non-crystalline InGaZnO4, In atom (neighbours O at 2.06, 2.12, 2.15, 2.20 and 2.31 Å; nearest metal In at 3.27 Å; 4.99 Å from the defect) at an O vacancy (charge +1; the missing O was bonded to 1 In and 3 Zn; nearest metals Zn at 1.9 Å, Zn at 2.0 Å, In at 2.2 Å, Zn at 2.4 Å and Ga at 3.4 Å) by HSE06 on r2SCAN geometries (remark: a learned potential made the glass; it may ionize in a larger cell; this form is never the stable one in HSE06) -> s-projected atomic spin population (PAW sphere) 0.008 electrons, α minus β p-electron population in the atom's PAW sphere 0.002 electrons, local d spin magnetization in the PAW sphere 0.000 electrons
amorphous phase of In-Ga-Zn-O with 1:2:1 cation stoichiometry, O atom (neighbours Ga at 1.82 Å (which has 3 O), Ga at 1.91 Å (5 O), Zn at 1.94 Å (4 O); 3.12 Å from the defect) at an O vacancy (charge +1; the missing O was bonded to 1 In, 1 Ga and 1 Zn; nearest metals Ga at 1.9 Å, Zn at 2.3 Å, In at 2.5 Å, Ga at 3.2 Å and Zn at 3.2 Å) by r2SCAN meta-GGA (remark: a learned potential made the glass; this form is never the stable one in HSE06) -> s-projected atomic spin population (PAW sphere) 0.007 electrons, α minus β p-electron population in the atom's PAW sphere 0.039 electrons
amorphous phase of In-Ga-Zn-O with 2:1:1 cation stoichiometry, O atom (neighbours Ga at 1.84 Å (which has 3 O), In at 2.21 Å (6 O), In at 2.23 Å (5 O); 2.9 Å from the defect) at an O vacancy (charge +1; the missing O was bonded to 1 In, 1 Ga and 1 Zn; nearest metals Ga at 1.6 Å, In at 2.3 Å, Zn at 2.6 Å, Ga at 3.4 Å and Zn at 3.5 Å) by HSE06 on r2SCAN geometries (remark: a learned potential made the glass; this form is never the stable one in HSE06) -> s-projected atomic spin population (PAW sphere) 0.004 electrons, α minus β p-electron population in the atom's PAW sphere 0.053 electrons
Ga-Zn-O in the amorphous phase (Ga:Zn at. ratio 1:1), O atom (neighbours Ga at 1.84 Å (which has 3 O), Zn at 1.92 Å (4 O), Zn at 1.95 Å (4 O); 3.33 Å from the defect) at an O vacancy holding one H (charge 0; as H on metal; the missing O was bonded to 2 Ga and 1 Zn; nearest metals Ga at 1.6 Å, Ga at 2.0 Å, Zn at 2.2 Å, Ga at 3.3 Å and Ga at 3.5 Å) by r2SCAN meta-GGA (remark: a learned potential made the glass; it may ionize in a larger cell; this form is never the stable one in HSE06) -> s-projected atomic spin population (PAW sphere) 0.007 electrons, α minus β p-electron population in the atom's PAW sphere 0.046 electrons
amorphous phase of In-Ga-Zn-O with 1:3:2 cation stoichiometry, In atom (neighbours O at 2.05, 2.09, 2.10, 2.15 and 2.32 Å; nearest metal In at 3.20 Å; 4.94 Å from the defect) at an O vacancy (charge +1; the missing O was bonded to 2 Ga and 1 Zn; nearest metals Ga at 1.8 Å, Ga at 1.8 Å, Zn at 2.1 Å, Ga at 2.9 Å and Zn at 3.5 Å) by r2SCAN meta-GGA (remark: a learned potential made the glass; this form is never the stable one in HSE06) -> s-projected atomic spin population (PAW sphere) 0.001 electrons, α minus β p-electron population in the atom's PAW sphere 0.001 electrons, local d spin magnetization in the PAW sphere 0.000 electrons
non-crystalline Ga2O3, Ga atom (neighbours O at 1.82, 1.82, 1.89 and 1.92 Å; nearest metal Ga at 2.87 Å; 3.89 Å from the defect) at an O vacancy (charge +1; the missing O was bonded to 3 Ga; nearest metals Ga at 1.9 Å, Ga at 2.0 Å, Ga at 2.2 Å, Ga at 3.1 Å and Ga at 3.3 Å) by r2SCAN meta-GGA (remark: a learned potential made the glass; this form is never the stable one in HSE06) -> s-projected atomic spin population (PAW sphere) 0.004 electrons, α minus β p-electron population in the atom's PAW sphere 0.003 electrons, local d spin magnetization in the PAW sphere 0.001 electrons
Ga-Zn-O in the amorphous phase (Ga:Zn at. ratio 1:5), Zn atom (neighbours O at 1.94, 1.97, 2.01 and 2.08 Å; nearest metal Zn at 2.86 Å; 4.21 Å from the defect) at interstitial H (charge 0; as H on metal; nearest metals Zn at 1.7 Å, Zn at 1.8 Å, Zn at 3.0 Å, Zn at 3.2 Å and Zn at 3.3 Å) by r2SCAN meta-GGA (remark: a learned potential made the glass; this form is never the stable one in HSE06) -> s-projected atomic spin population (PAW sphere) -0.002 electrons, α minus β p-electron population in the atom's PAW sphere 0.000 electrons, local d spin magnetization in the PAW sphere 0.006 electrons
In-Zn-O in the amorphous phase (In:Zn at. ratio 1:2), In atom (neighbours O at 2.06, 2.07, 2.08 and 2.09 Å; H at 1.96 Å; nearest metal Zn at 2.85 Å; 1.96 Å from the defect) at interstitial H (charge 0; as H on metal; nearest metals Zn at 1.7 Å, In at 2.0 Å, Zn at 2.3 Å, In at 2.8 Å and In at 2.9 Å) by LAK on r2SCAN geometries (remark: a learned potential made the glass; the structure isn't a minimum in HSE06; this form is never the stable one in HSE06) -> s-projected atomic spin population (PAW sphere) -0.006 electrons, α minus β p-electron population in the atom's PAW sphere 0.001 electrons, local d spin magnetization in the PAW sphere 0.019 electrons
amorphous phase of In-Ga-Zn-O with 1:1:4 cation stoichiometry, Zn atom (neighbours O at 1.94, 1.98 and 2.00 Å; nearest metal Ga at 2.80 Å; 1.84 Å from the defect) at an O vacancy (charge +1; the missing O was bonded to 1 Ga and 2 Zn; nearest metals Zn at 1.8 Å, Ga at 1.9 Å, Zn at 2.3 Å, Zn at 3.5 Å and Zn at 3.6 Å) by r2SCAN meta-GGA (remark: a learned potential made the glass; this form is never the stable one in HSE06) -> s-projected atomic spin population (PAW sphere) 0.039 electrons, α minus β p-electron population in the atom's PAW sphere 0.043 electrons, local d spin magnetization in the PAW sphere 0.006 electrons
amorphous phase of In-Ga-Zn-O with 1:3:6 cation stoichiometry, O atom (neighbours Ga at 1.86 Å (which has 4 O), Ga at 1.91 Å (3 O), Zn at 1.92 Å (4 O); 3.08 Å from the defect) at an O vacancy holding one H (charge 0; as H on metal; the missing O was bonded to 1 Ga and 3 Zn; nearest metals Ga at 1.8 Å, Zn at 1.9 Å, Zn at 2.4 Å, Zn at 2.7 Å and Ga at 2.9 Å) by r2SCAN meta-GGA (remark: a learned potential made the glass; it may ionize in a larger cell; this form is never the stable one in HSE06) -> s-projected atomic spin population (PAW sphere) 0.013 electrons, α minus β p-electron population in the atom's PAW sphere 0.064 electrons